DFT results

monoclinic HfO2, H_{i}–Mg_{Hf} complex, charge 0, spin 1/2, about C1 symmetry, nucleus: Hf with 7 O at 2.06 to 2.17 Å, 2.06 Å from the atom with the most spin by HSE06 hybrid DFT (remark: this charge is never the stable one; the isotropic part lacks core polarization) -> hafnium-177 hyperfine interaction tensor eigenvalue closest to zero -21.8 MHz, intermediate-magnitude principal value of the ¹⁷⁷Hf hyperfine tensor -23.9 MHz, ¹⁷⁷Hf HFC principal value Aii (greatest in magnitude) -24.2 MHz